Calculated properties

With PET-OMAD-S (machine-learned potential), we obtain for TiTa2Nb3 in P4/mmm a ΔHf of 0.0 eV/atom. Calculations on Mg2HfS3O in Cm with TM yield a ΔHf of -1.8 eV/atom. With DFT-PBEsol, we obtain for SnSi3O8 in Pmmm a ΔHf of -2.4 eV/atom. With hybrid DFT (HSE06), we obtain for TaTi3C2N2 in P-6m2 (remark: doubtful: it includes the strain energy of another functional's geometry) a ΔHf of -1.2 eV/atom.